HISS gives N-on-O substitution near the SiO2/polar GaN interfaces (1.3 Å into the amorphous SiO2 from interface 1, the Ga face, (0001), of GaN against SiO2, at a site bonded to 1 Ga + 1 Si) (remark: one site in one model; shallow levels aren't counted; includes a wider rearrangement of the stack) a preferred charge state in the p-type limit (Fermi level at the GaN VBM) of 3 e and an equilibrium charge state with E_F at the conduction band edge of GaN of -1 e.
TASK predicts that an N dangling bond (backed by two Si) with Se in place of the N near the interface of Si3N4 on the polar faces of GaN (5.4 Å into the amorphous Si3N4 from interface 1, the Ga face, (0001), of GaN against Si3N4) (remark: one site in one model; shallow levels aren't counted; the defect moves or rebonds away from this site) has a preferred charge state in the p-type limit (Fermi level at the GaN VBM) of 2 e and an equilibrium charge state with E_F at the conduction band edge of GaN of 0.00 e.
TASK predicts that a V_O–F pair near the Al2O3/GaN(0001) heterointerface (1.1 Å into the amorphous Al2O3 from interface 1, the Ga face, (0001), of GaN against Al2O3) (remark: one site in one model; shallow levels aren't counted; includes a wider rearrangement of the stack; its depth differs with its charge) has a preferred charge state in the p-type limit (Fermi level at the GaN VBM) of 1 e and an equilibrium charge state with E_F at the conduction band edge of GaN of -1 e.
HISS gives interstitial hydrogen close to the interface between Al2SiO5 and GaN(0001) (1.8 Å into the GaN from interface 1, the Ga face, (0001), of GaN against Al2SiO5, bonded to 1 N at charge +1, bonded to 1 Ga at charge -1) (remark: one site in one model; shallow levels aren't counted; its depth differs with its charge) a preferred charge state in the p-type limit (Fermi level at the GaN VBM) of 1 e and an equilibrium charge state with E_F at the conduction band edge of GaN of -1 e.